Computed values

When Zr5Ge2Si2 (space group Cmce) is calculated with r²SCAN, the E_f is -0.91 eV atom⁻¹. As measured, PbC2O4 (P-1) has a formation enthalpy of -851.4 kJ/mol (298 K). When PbC2O4 (space group P-1) is calculated with r²SCAN+rVV10, the E_f is -1.32 eV atom⁻¹. When YScAs2 (space group P4/mmm) is calculated with r²SCAN, the E_f is -1.66 eV atom⁻¹. We ran r²SCAN on Co5Zn2SiB2 (space group P4/mbm) and found that its E_f is -0.20 eV atom⁻¹.